First-principles data

* cubic elemental silicon (Si) (Fd-3m), fluorine interstitial at the 30° Shockley partial, Burgers vector 1/6⟨112⟩, line along ⟨110⟩, glide plane (111), core structure: glide set, with its core atoms paired along the line, one defect per 15.4 Å of line: HSE06 on r2SCAN geometries (remark: the same calculation in r2SCAN missed its lab check) binding energy to the dislocation (positive if they attract, Fermi level 0.16 eV above the valence band) 0.77 eV, binding energy to the dislocation (positive if they attract, Fermi level 1.11 eV above the valence band) 1.28 eV